First-principles data

We ran PW91+SOC on a sheet of GeTe and found that its ionization energy is 4.29 eV.
We ran TPSS on iridium (at a pressure of 8 GPa) and found that its density of states within about 0.2 eV of the Fermi level is 0.876 states/eV per atom and its mean Fermi velocity is 8.163 10⁵ m/s.